Simulation summary

Calculations on the Vac_{N}-H_{i} associate in 2H-AlN (defect charge 0, Cs point symmetry) with RPBE at r2SCAN's lattice yield an average H–Al bond length over 2 bonds to the defect H of 1.640 Å.